First-principles data

When the band of the O-H stretch of hydrogen-bonded OH bonded to Si (one mode per cell) at the reacting site after the step O-SiMe3* + InMe3 → O-InMe2* + SiMe4 (earlier: SiMe3(NMe2) binds at O-H and loses NMe2 as HNMe2) on (101) surface of α-cristobalite SiO₂ with 4.9 Q³ silanols/nm² (1.6 nm² cell) is calculated with r2SCAN+rVV10 (remark: the product may have lower forms), the average length of the stretching bonds is 0.979 Å, the Cartesian interatomic force constant along the bond is 42.5 eV/Å² and the hydrogen-to-oxygen distance in the hydrogen bond is 2.02 Å. We ran HSE06 on Cd substituting for Ga adjacent to H in an interstitial position in 3C-gallium(III) phosphide (charge -1, spin 1/2, about C3v symmetry, nucleus: Ga with 4 P at 2.33 to 2.37 Å, 7.75 Å from the atom with the most spin, mean of 3 alike) (remark: this charge is never the stable one; the isotropic part lacks core polarization) and found that its gallium-69 contact hyperfine constant is 45.2 MHz and its ⁶⁹Ga anisotropic hyperfine parameter b (A∥ = a + 2b) is 1.69 MHz. When B substituting for Si adjacent to B substituting for Si in 3C-silicon carbide (3C polytype, charge 0, Cs symmetry, local vibrational mode: the 4th highest of 4, mostly of atoms other than the defect's B and B, in a phonon gap) is calculated with r2SCAN, the kinetic energy fraction of the mode localised on the largest contributor of the 3 C neighbours at 1.64 Å from the defect B is 0.41, the mode KE fraction on one C at 1.64 Å from defect B (2nd highest of 3 values) is 0.21, the proportion of the vibrational mode's kinetic energy carried by the defect B with the larger separation from its closest C is 0.07 and the squared amplitude of the normalised mass-weighted eigenvector on a C atom 1.64 Å from the defect B, 3rd largest of 3 such values is 0.05. We ran TASK on a normal C–C bond plus 2 extra H atoms near the interface of SiO₂ with the polar faces of 4H-SiC (model 4) (1.1 Å into the 4H-SiC from interface 1, the Si face, (0001), of 4H-SiC against SiO2) (remark: one site in one model; one charge is only metastable; the passivant doesn't stay bonded at the defect; its depth differs with its charge; the same calculation in HSE06 missed its lab check) and found that its E(+2/0) − EV in terms of the 4H-SiC valence band edge is -0.08 eV. When Ca substituting for Al adjacent to Cl substituting for O in α-aluminum oxide (charge +1, spin 1/2, about C1 symmetry, nucleus: O with 4 Al at 1.84 to 1.98 Å, 2.76 Å from the atom with the most spin) is calculated with DD-PBE0 on HSE06 geometries, the ¹⁷O isotropic hyperfine coupling constant is -4.26 MHz, the anisotropic ¹⁷O hyperfine coupling constant b (A∥ = a + 2b) is -3.98 MHz, the CQ(¹⁷O) is 2.27 MHz and the integrated spin magnetization in the atom's Voronoi volume is 0.021 electrons. We ran optB88-vdW//rev-vdW-DF2 on the reaction Mo((CH3)3CN)2(N(CH3)2)2* → Mo(CH3C(CH2)(CH3)N)((CH3)3CN)(N(CH3)2)2* + H* on Mo(321) precovered with 7.8 H per nm² (1.67 nm² cell) (remark: the same calculation in rev-vdW-DF2 missed its lab check on clean surfaces' barriers) and found that its activation energy (Ea) relative to the adsorbed reactant state is 0.65 eV, its saddle-point energy with respect to the gaseous reactant is -3.41 eV and its ΔEa,app (covered − clean), with gas-phase reference states is 0.64 eV. We ran LDA on P21/c Hf₀.₂₅Zr₀.₇₅O₂ with 6.25% of the cations replaced by Ca, charge-balanced by O vacancies at 3.12% site concentration (stress-free, one quasi-random Zr23Hf7Ca2O62 cell) (remark: not checked against measurements) and found that its shortest edge length of the pseudo-cubic unit cell is 5.091 Å, its intermediate pseudocubic lattice parameter is 5.183 Å and its max(apc, bpc, cpc) is 5.250 Å. We ran LAK ΔSCF on r2SCAN geometries on an In atom (with a share of the trapped electrons; neighbours O at 2.10, 2.28 and 2.30 Å; nearest metal Zn at 2.63 Å; 2.08 Å from the defect) at an O vacancy holding one H (charge -1; as H on metal; the missing O was bonded to 2 In and 2 Zn; nearest metals Zn at 1.8 Å, Zn at 2.0 Å, In at 2.1 Å, In at 2.6 Å and Zn at 3.8 Å) in non-crystalline InGaZnO₄ (remark: not checked against measurements; a learned potential made the glass; it may ionize in a larger cell; metals trap two of the electrons, and in HSE06 such forms are almost never as stable as charge +1; without the cell's charged background, about 0.2 eV higher per unit of positive charge) and found that its In 3d chemical shift in binding energy, referenced to the average of all In sites in the defect-free film is -0.70 eV. When the aqueous cleavage of the Si-O bond of SiF-O at a bridgehead of the cage Si(OSiH2O)3SiH (a cluster model of SiO2) by HF with H3O⁺ (3 further explicit waters, etchant at 1 mol/L, its parts already together, associative path) is calculated with r2SCAN-D4/SMD//B3LYP-D4 (remark: this method missed its lab check; in ωB97M-V/SMD it lies below a neighboring minimum, so is no barrier from that side), the Gibbs energy ΔG of transition state 2 (transfer of hydrogen) relative to the infinitely separated reactants at 25 °C is 45.5 kJ/mol and the Gibbs free energy of TS3 (Si-O bond cleavage) relative to the separated reactants at 25 °C is 51.1 kJ/mol. We ran HSE06 on interstitial W in zinc-blende GaAs [F-43m] (charge +2, spin 1, about C3v symmetry, nucleus: Ga with 4 As at 2.38 to 2.53 Å and 1 W at 2.69 Å, 2.69 Å from the atom with the most spin, mean of 3 alike) and found that its integrated spin magnetization in the atom's Voronoi volume is 0.023 electrons, its local s-channel spin population (PAW-sphere projection) is -0.008 electrons, its p-orbital spin population in the atom's PAW sphere is -0.012 electrons and its integrated d spin density inside the atomic PAW sphere is 0.027 electrons. We ran r2SCAN on a Ga atom (bonded to 4 O at 1.82 to 1.88 Å) (the 3rd highest in coupling of 3 such) in amorphous In-Ga-Zn-O (In:Ga:Zn = 1:4:1) (defect-free, quenched sample 6) (remark: such values missed their lab check; a learned potential made the glass) and found that its quadrupole interaction constant C_Q of the ⁷¹Ga nucleus is -12.6 MHz and its EFG tensor asymmetry is 0.47. When H at an interstitial site in amorphous In-Sn-Zn oxide (In:Sn:Zn = 1:1:1 at. ratio) (150-atom sample no. 6) is calculated with r2SCAN + transition-state theory (remark: a learned potential made the glass; the activation energy is too high, to judge by measurements on In-Ga-Zn oxides), the activation energy of diffusion for the defect in the +1 charge state, 100–400 °C is 1.25 eV and the log10 of the diffusion prefactor in cm²/s (charge +1, 100 to 400 °C) is -1.5.